First-principles data

compound; case; method; remark; q_Bader(attacked Se) [e]; Bader charge of the leaving selenium [e]
amorphous GeSe2; reaction Se-Se + HCl → Se-Cl + H-Se of one molecule with one Se-Se bond, at one 2.35 Å bond picked as typical, with the attacked Se bonded to 1 Se and 1 Ge, and the leaving Se to 1 Se and 1 Ge at an angle of 96° to the bond, before the molecule comes; r2SCAN+rVV10; a learned potential made the glass; -0.24; -0.18